DFT results

With DFT (r2SCAN), we obtain for a Zn atom (bonded to 4 O and 1 H; to 5 O without the defect; 1.92 Å from the defect) at an O vacancy holding two H (charge +2; as one H on metal and a hydroxyl; the missing O was bonded to 2 In, 1 Ga and 1 Zn; nearest metals Zn at 2.0 Å, Ga at 2.1 Å, In at 2.6 Å, In at 2.7 Å and Ga at 3.3 Å) in InGaZnO4 (amorphous, low density, 4.75 g/cm³) (remark: such values missed their lab check; a learned potential made the glass) a quadrupole coupling C_Q of ⁶⁷Zn of -11.4 MHz and a field-gradient asymmetry η of 0.76.